First-principles data

Crystal & Symmetry & Method & Remark & Energy per atom referenced to the R3m structure [meV per atom] \\
\hline
SiC & P63/mmc & PW91 & doubtful: it includes the strain energy of another functional's geometry & 832.2 \\